Calculated properties

| Compound | Space group | Method | Energy of formation [eV/atom] |
|---|---|---|---|
| ordered BeSn0.5Si0.5P2 | I-4 | vdW-DF3-opt1 | -0.32 |